DFT results

CrKCs2Br6 (110) surface in Fm-3m, t_film = 15.7 Å; DFT-PBEsol; ionization potential: 5.26 eV
SnHgS (11-20) surface in P3m1, t_film = 5.9 Å; HSE12; calculated band gap: 1.93 eV